According to r²SCAN+rVV10+SOC, TaNb3 in P4/nmm has an electronic DOS in a window of about ±0.2 eV centered on the Fermi energy of 1.384 states/eV per atom. At the PBEsol level, NiHfSc in No. 129 (in the YHfNi lattice) shows an electronic DOS in a window of about ±0.2 eV centered on the Fermi energy of 1.021 states/eV per atom, an isotropically averaged Drude plasma energy of 2.954 eV, a basal-plane Drude plasma energy ħω_p of 3.018 eV, an intraband plasma energy for polarisation parallel to the c axis of 2.823 eV, a bulk resistivity × MFP, directional mean of 15.13 10⁻¹⁶ Ω m² and an in-plane ρ0 × λ (⊥ c) of 15.15 10⁻¹⁶ Ω m². According to r²SCAN+rVV10, CuZrHf in No. 123 (remark: doubtful: the average over energy may be far from the value at the Fermi level itself, and can even change the other way) has an electronic DOS in a window of about ±0.2 eV centered on the Fermi energy of 0.510 states/eV per atom. According to HSE06, ZrHfAg in P4/nmm (on the lattice of ZrTaAg) has an electronic DOS in a window of about ±0.2 eV centered on the Fermi energy of 0.944 states/eV per atom.